crystal	space group	method	result
Zr2Ru3Ga2	C2/m	r2SCAN	EFG Vzz (Zr) 6.55 ×10²¹ V/m²; zirconium electric field gradient (EFG) asymmetry parameter 0.45; unsigned quadrupole coupling constant (QCC) of Zr 27.9 MHz; highest Zr NQR frequency 8.06 MHz; EFG Vzz (Ga) -8.61 ×10²¹ V/m²; gallium electric field gradient (EFG) asymmetry parameter 0.09
MnTlLi2Cl8	P-1	r2SCAN+U	EFG Vzz (Li) 0.043 ×10²¹ V/m²; lithium electric field gradient (EFG) asymmetry parameter 0.69; unsigned quadrupole coupling constant (QCC) of Li 0.042 MHz; highest Li NQR frequency 0.022 MHz; EFG Vzz (Tl) 22.2 ×10²¹ V/m²; thallium electric field gradient (EFG) asymmetry parameter 0.76
K2CmCl5	Pnma	r2SCAN+rVV10	EFG Vzz (K) -0.87 ×10²¹ V/m²; potassium electric field gradient (EFG) asymmetry parameter 0.98; unsigned quadrupole coupling constant (QCC) of K 1.26 MHz; highest K NQR frequency 0.725 MHz
cubic double perovskite ReCrSr2O6	-	r2SCAN+U	EFG Vzz (Sr) 0.00 ×10²¹ V/m²; EFG Vzz (Cr) 0.00 ×10²¹ V/m²; EFG Vzz (Re) 0.00 ×10²¹ V/m²; EFG Vzz (O) 5.69 ×10²¹ V/m²; oxygen electric field gradient (EFG) asymmetry parameter 0.00; unsigned quadrupole coupling constant (QCC) of O 3.52 MHz